DFT results

- amorphous In-Ga-Zn-O (In:Ga:Zn = 5:1:3), O atom (neighbours Zn at 1.88 Å (which has 4 O), Ga at 1.90 Å (4 O), Zn at 1.96 Å (4 O), Zn at 2.04 Å (4 O)), pristine, quenched model 2, 1 eV broadening, energies calibrated against the measured ZnO peak: LAK with a full core hole on r2SCAN geometries (remark: such values missed their lab check; a learned potential made the glass) onset of the O K-edge absorption (where the cross-section reaches 0.25 Mb) 533.01 eV, centroid of the O K-edge absorption (over 528 to 548 eV) 538.84 eV, peak energy of the O K-edge absorption (1st of 3 peaks) 535.5 eV, peak energy of the O K-edge absorption (2nd of 3 peaks) 541.4 eV, peak energy of the O K-edge absorption (3rd of 3 peaks) 545.2 eV
- the gas-phase dissociative ionization e⁻ + PtOBr → PtO⁺ + Br + 2 e⁻: B2GP-PLYP-D3(BJ)//ωB97X-D3(BJ) (remark: not checked against measurements; a ground state's spin is unsure) thermochemical threshold energy at 0 K 12.73 eV
- amorphous InGaZnO4, In atom (bonded to 6 O; 3.71 Å from the defect) at interstitial H (charge +1; as a hydroxyl; nearest metals Ga at 2.6 Å, In at 2.6 Å, Zn at 2.6 Å, Zn at 2.9 Å and Ga at 3.2 Å): r²SCAN (remark: not checked against measurements; a learned potential made the glass; includes a lasting rearrangement of the glass; without the cell's charged background, about 0.2 eV higher per unit of positive charge; with the core hole its sign may differ) initial-state In 1s binding-energy shift (relative to its element's mean in the defect-free film) -0.26 eV, initial-state In 1s binding-energy shift (relative to the same atom without the defect) 0.06 eV
- single N-for-O substitution in an amorphous oxide with cation composition In:Ga:Zn = 3:2:1, oxygen position formerly bound to one zinc (2.01 Å) and two indium atoms (2.04, 2.10 Å): HSE06 (remark: a learned potential made the glass; not checked against measurements, and a related check on crystals missed; a single hole may be bound too weakly; one site in one model) transition level below conduction band (+1/0) 0.58 eV, transition level below conduction band (0/-1) 0.96 eV, transition level above valence band (+1/0) 1.60 eV, transition level above valence band (0/-1) 1.22 eV